Calculated properties

1. beta-Ga2O3 [C2/m], Ca on Ga's site next to Li on Ga's site, charge -2, spin 1/2, on the Ga site with 4 O at a mean 1.84 Å and the Ga site with 6 O at a mean 2.00 Å, about C1 symmetry, nucleus: Ga with 6 O at 1.84 to 2.12 Å, 4.14 Å from the atom with the most spin: DD-PBE0 on HSE06 geometries quadrupole coupling eQVzz/h of ⁶⁹Ga -26.7 MHz, net spin on the atom (in its Voronoi cell) 0.000 electrons